Calculations on Ir2Al2Ge in P-3m1, trigonal with r2SCAN meta-GGA yield a mean atomic volume of 15.6 Å³/atom. With HSE06 hybrid DFT, we obtain for CdPd5As in P4/mmm a mean atomic volume of 16.1 Å³/atom. Calculations on Mg2Cd2S3Se in R3m, rhombohedral with r2SCAN meta-GGA yield a mean atomic volume of 24.8 Å³/atom. Calculations on V6InSb in Pm-3 with r²SCAN+SOC yield a mean atomic volume of 14.9 Å³/atom.